Calculated properties

CoPd6Cu5 (Immm) / DFT (r2SCAN) / total magnetic moment per atom 0.2 Bohr magnetons per atom
NaAgFeF6 (P4_2nm) / r2SCAN+U / total magnetic moment per atom 0.4 Bohr magnetons per atom
Fr2NiCrS4 (P-1) / r2SCAN+rVV10 / total magnetic moment per atom 0.0 Bohr magnetons per atom
Ba4MgAg (P4/mmm) / DFT (r2SCAN) / total magnetic moment per atom 0.1 Bohr magnetons per atom